Calculated properties

HgPb$_7$Te$_8$ (space group Pmmm), Bi$_{Te}$ defect (site 1 of 5), 1 in 16 / PET-OMat-S (machine-learned potential) / substitution energy 1.50 eV
TiAl3-type InPd$_3$, Li$_{In}$ defect, 1 in 8 / r²SCAN+SOC (remark: doubtful) / substitution energy 1.28 eV
Cd$_4$Mg$_2$S$_5$Se (space group Cm), Al$_{Cd}$ defect (site 2 of 4), 1 in 12 / r2SCAN / substitution energy 0.54 eV
Sn$_2$NbZrS$_8$ (space group Pm), Al$_{Sn}$ defect (site 2 of 2), 1 in 8 / r2SCAN (remark: doubtful: it includes the strain energy of another functional's geometry) / substitution energy -1.57 eV
Bi$_3$LiO$_4$At$_2$ (space group C2), Cl$_{O}$ defect, 1 in 12 / PBEsol (remark: doubtful) / substitution energy 2.40 eV
Al$_9$CaSr$_2$ (space group R$\bar{3}$m), Y$_{Sr}$ defect, 1 in 8 / WC (remark: doubtful: it includes the strain energy of another functional's geometry) / substitution energy -0.50 eV
A15 RhCr$_3$ (space group Pm$\bar{3}$n), Ru$_{Rh}$ defect, 1 in 8 / TPSS (remark: doubtful: it includes the strain energy of another functional's geometry) / substitution energy 0.02 eV
YLaSeS (space group R3m), Sc$_{Y}$ defect, 1 in 7 / HSE06 / substitution energy 0.60 eV